Calculated properties

Within DFT (PBE), a neutral In vacancy (site 4 of 4) in In4PAs3 (R3m) (32-atom cell) (remark: doubtful) is found to have a total spin magnetic moment of the cell of 0.278 Bohr magnetons and a largest single-site spin moment (m_max) of 0.047 Bohr magnetons. Cu3Ti-type Cu3Sn (100) (film 4.3 angstroms in thickness) was studied in DFT (PBEsol), where its workfunction equals 4.60 eV. Fe2Pt3PdNi2 intermetallic (Cmmm) was studied in DFT (PBE), where its cell parameter a equals 7.350 Å, its cell length b equals 7.721 Å and its cell parameter along the c axis equals 3.869 Å. The (110) surface of Mg2AuCd (Fm-3m) (4.7 Å film) was studied in RPBE (remark: doubtful: it includes the strain energy of another functional's geometry), where its specific surface energy equals 0.48 J m-2. Within PET-OMAD-S+D3(BJ) (machine-learned potential), γ-CuBr is found to have a compression modulus of 61 GPa. In the lab, CuBr (F-43m) shows a bulk modulus of 38.7 GPa. Neutral Si_Ge in zincblende Si0.5Ge0.5 (F-43m) (supercell size: 54 atoms, chemical potential limit: Ge-rich) was studied in DFT (PBEsol), where its defect formation enthalpy ΔH_f equals -0.13 eV. Neutral V_S (site 2 of 4) in NbSSe (P3m1) (simulation box of 36 atoms) was studied in PBE+D3(BJ), where its mean outward displacement of first-shell atoms from the defect site equals 0.221 Å and its maximum change in position of a host atom equals 0.449 Å. Within MACE-MPA-0 (machine-learned potential), the (110) surface of BN (F-43m) (16.6 Å film) is found to have a specific surface energy of 2.86 J m-2. Neutral V_Se in ordered CdSe0.5Te0.5 (P-4m2) (32-atom simulation cell, with respect to the elemental phases) was studied in PET-OMAD-S+D3(BJ) (machine-learned potential), where its defect formation enthalpy ΔH_f equals 2.65 eV. Within DFT (PBE), the (010) surface of Sn2SiGe3 (Cm) (6.4 Å film, hydrogen-capped) is found to have a slab thickness between the outermost non-H nuclei of 4.240 Å and a minimum interatomic distance excluding H atoms of 2.415 Å. Within PET-OMAD-S (machine-learned potential), RuIr intermetallic (P-6m2) is found to have a mean atomic volume of 13.7 Å3/atom. Within DFT (PBEsol), ZrSn3S8 (zirconium tin sulfide) (R-3m) is found to have a compression modulus of 39 GPa. Within SevenNet-l3i5 (machine-learned potential), ordered Sc0.25Ga0.75N (Pm-3m) is found to have a mean atomic volume of 10.4 Å3/atom. A neutral Ta vacancy in VTaO4 (Cmmm) (24-atom cell) was studied in DFT (PBE), where its mean outward displacement of first-shell atoms from the defect site equals 0.224 Å and its maximum change in position of a host atom equals 0.315 Å. Fe2P-type Pd2Si (10-10) (film 11.3 angstroms in thickness) was studied in MACE-MPA-0 (machine-learned potential), where its specific surface energy equals 1.42 J m-2. A (001)-oriented film of Co3Se4 (cobalt selenide) (roughly 11 angstroms thick) was studied in r2SCAN meta-GGA (remark: doubtful), where its total magnetic moment per atom equals 0.42 μB per atom.